{"compound": "a-In–Ga–Zn–O with cation ratio In:Ga:Zn = 3:1:1", "system": "O atom (bonded to 3 In and 1 Ga; 3.27 Å from the defect) at interstitial H (charge -1; as H on metal; nearest metals In at 1.9 Å, In at 1.9 Å, Ga at 2.7 Å, Zn at 3.0 Å and Zn at 3.0 Å)", "method": "HSE06 on r2SCAN geometries", "remark": "such values missed their lab check; a learned potential made the glass; usually not the lowest form at this charge; includes a lasting rearrangement of the glass; the sign means little, as η is near 1", "¹⁷O C_Q [MHz]": 2.51}
{"compound": "a-In–Ga–Zn–O with cation ratio In:Ga:Zn = 2:1:1", "system": "O atom (bonded to 2 In and 1 Ga at 1.87 to 2.10 Å), defect-free, quenched sample 3", "method": "DFT-r2SCAN", "remark": "such values missed their lab check; a learned potential made the glass", "¹⁷O C_Q [MHz]": 4.13, "η (EFG)": 0.03}
{"compound": "amorphous InGaZnO4", "system": "O atom (bonded to 2 In and 1 Ga at 1.88 to 2.27 Å), defect-free, quenched sample 6", "method": "HSE06 on r2SCAN geometries", "remark": "such values missed their lab check; a learned potential made the glass", "¹⁷O C_Q [MHz]": 5.60}
{"compound": "a-In–Ga–Zn–O with cation ratio In:Ga:Zn = 2:1:3", "system": "O atom (bonded to 2 In and 1 Ga at 1.87 to 2.15 Å), defect-free, quenched sample 1", "method": "r2SCAN with semicore states", "remark": "such values missed their lab check; a learned potential made the glass", "¹⁷O C_Q [MHz]": 4.19}
{"compound": "amorphous Ga-Zn oxide (Ga:Zn = 2:1)", "system": "O atom (bonded to 2 Ga and 1 Zn; 2.42 Å from the defect) at interstitial H (charge -1; as H on metal; nearest metals Ga at 1.6 Å, Ga at 1.9 Å, Ga at 2.6 Å, Zn at 2.7 Å and Zn at 3.2 Å)", "method": "HSE06 on r2SCAN geometries", "remark": "such values missed their lab check; a learned potential made the glass; usually not the lowest form at this charge; the sign means little, as η is near 1", "¹⁷O C_Q [MHz]": 3.87}
{"compound": "Ga2O3 in the amorphous phase", "system": "O atom (bonded to 3 Ga at 1.87 to 1.88 Å), defect-free, quenched sample 4", "method": "HSE06 on r2SCAN geometries", "remark": "such values missed their lab check; a learned potential made the glass", "¹⁷O C_Q [MHz]": 6.42}
{"compound": "a-InGaO (In:Ga = 1:1)", "system": "O atom (bonded to 3 In and 1 Ga; 2.70 Å from the defect) at interstitial H (charge +1; as a hydroxyl; nearest metals Ga at 2.4 Å, In at 2.6 Å, Ga at 2.9 Å, In at 3.0 Å and In at 3.2 Å)", "method": "LAK on r2SCAN geometries", "remark": "such values missed their lab check; a learned potential made the glass", "¹⁷O C_Q [MHz]": -2.94}
{"compound": "a-In–Ga–Zn–O with cation ratio In:Ga:Zn = 1:4:1", "system": "O atom (bonded to 1 In and 2 Ga at 1.85 to 2.14 Å), defect-free, quenched sample 1", "method": "HSE06 on r2SCAN geometries", "remark": "such values missed their lab check; a learned potential made the glass", "¹⁷O C_Q [MHz]": 5.95}
{"compound": "a-In–Ga–Zn–O with cation ratio In:Ga:Zn = 5:1:3", "system": "O atom (bonded to 3 In and 1 Zn; 2.60 Å from the defect) at an O vacancy holding one H (charge +1; as H on metal; the missing O was bonded to 3 In and 1 Zn; nearest metals Zn at 1.6 Å, In at 2.1 Å, In at 2.6 Å, Zn at 3.0 Å and In at 3.0 Å)", "method": "DFT-r2SCAN", "remark": "such values missed their lab check; a learned potential made the glass", "¹⁷O C_Q [MHz]": 2.29, "η (EFG)": 0.76}
{"compound": "a-In–Ga–Zn–O with cation ratio In:Ga:Zn = 1:3:2", "system": "O atom (bonded to 1 In and 3 Zn at 1.97 to 2.12 Å), defect-free, quenched sample 1", "method": "r2SCAN with semicore states", "remark": "such values missed their lab check; a learned potential made the glass", "¹⁷O C_Q [MHz]": 1.44}
{"compound": "a-In–Ga–Zn–O with cation ratio In:Ga:Zn = 4:2:3", "system": "O atom (bonded to 2 In and 1 Ga; 2.89 Å from the defect) at an O vacancy holding two H (charge +2; as one H on metal and a hydroxyl; the missing O was bonded to 3 In; nearest metals In at 2.1 Å, In at 2.5 Å, Zn at 2.8 Å, In at 2.9 Å and Zn at 3.4 Å)", "method": "LAK on r2SCAN geometries", "remark": "such values missed their lab check; a learned potential made the glass", "¹⁷O C_Q [MHz]": 4.71}
{"compound": "amorphous In-Ga-Zn oxide (In:Ga:Zn = 5:1:6)", "system": "O atom (bonded to 1 In and 3 Zn at 1.92 to 2.17 Å), defect-free, quenched sample 3", "method": "r2SCAN with semicore states", "remark": "such values missed their lab check; a learned potential made the glass; the sign means little, as η is near 1", "¹⁷O C_Q [MHz]": -2.57}
{"compound": "amorphous In-Zn oxide (In:Zn = 1:5)", "system": "O atom (bonded to 4 Zn; 3.72 Å from the defect) at interstitial H (charge -1; as a hydroxyl; nearest metals Zn at 2.4 Å, Zn at 2.5 Å, Zn at 2.5 Å, Zn at 2.5 Å and Zn at 2.6 Å)", "method": "DFT-r2SCAN", "remark": "such values missed their lab check; a learned potential made the glass; it may ionize in a larger cell; metals trap two of the electrons, and in HSE06 such forms are almost never as stable as charge +1", "¹⁷O C_Q [MHz]": 2.64, "η (EFG)": 0.40}
{"compound": "a-InZnO (In:Zn = 1:1)", "system": "O atom (bonded to 2 In and 2 Zn; 3.15 Å from the defect) at interstitial H (charge -1; as H on metal; nearest metals In at 1.7 Å, In at 1.9 Å, In at 2.7 Å, In at 2.8 Å and In at 3.4 Å)", "method": "DFT-r2SCAN", "remark": "such values missed their lab check; a learned potential made the glass; usually not the lowest form at this charge", "¹⁷O C_Q [MHz]": -3.23, "η (EFG)": 0.67}
{"compound": "a-InGaO (In:Ga = 1:5)", "system": "O atom (bonded to 1 In and 3 Ga; 2.67 Å from the defect) at an O vacancy holding one H (charge -1; as H on metal; the missing O was bonded to 1 In and 2 Ga; nearest metals Ga at 1.9 Å, In at 2.0 Å, Ga at 2.4 Å, Ga at 3.4 Å and Ga at 3.6 Å)", "method": "HSE06 on r2SCAN geometries", "remark": "such values missed their lab check; a learned potential made the glass; metals trap two of the electrons, and in HSE06 such forms are almost never as stable as charge +1; the sign means little, as η is near 1", "¹⁷O C_Q [MHz]": 3.12}
{"compound": "a-In–Ga–Zn–O with cation ratio In:Ga:Zn = 10:1:1", "system": "O atom (bonded to 3 In and 1 Zn; 2.74 Å from the defect) at interstitial H (charge +1; as a hydroxyl; nearest metals In at 2.6 Å, In at 2.6 Å, Ga at 2.7 Å, In at 3.1 Å and Zn at 3.2 Å)", "method": "DFT-r2SCAN", "remark": "such values missed their lab check; a learned potential made the glass", "¹⁷O C_Q [MHz]": -2.09, "η (EFG)": 0.80}